Calculated properties

crystal & symmetry & case & theory & result \\
\hline
Na$_{2}$AcYSe$_{4}$ & P2/m & - & r2SCAN meta-GGA & lattice constant a 7.390 Å; lattice constant b 4.318 Å; lattice constant c 7.503 Å \\
TiW2NbO8 & Cmmm & (010) surface, 10.3 Å film & DFT (PBEsol) & density of states within about 0.2 eV of the Fermi level 0.583 states/eV per atom \\